| Formula | System | Method | Remark | Reaction energy (electronic) [eV] | Thermodynamic driving force as ΔG of reaction at 200 °C, each gas at 1 bar [eV] | Thermodynamic driving force as ΔG of reaction at 300 °C, each gas at 1 bar [eV] | Thermodynamic driving force as ΔG of reaction at 400 °C, each gas at 1 bar [eV] |
|---|---|---|---|---|---|---|---|
| reaction 1/2 [Cu(Me-amd)]2(g) + 1/8 O2(g) → Cu(s) + 3/4 HMe-amd(g) + 1/4 CH3NC(CH3)NCO(g) | HMe-amd: N,N'-dimethylacetamidine, Me-amd: N,N'-dimethylacetamidinate | optB88-vdW//rev-vdW-DF2 | this method missed its lab check, putting depositions too far uphill | -0.74 | -1.13 | -1.21 | -1.29 |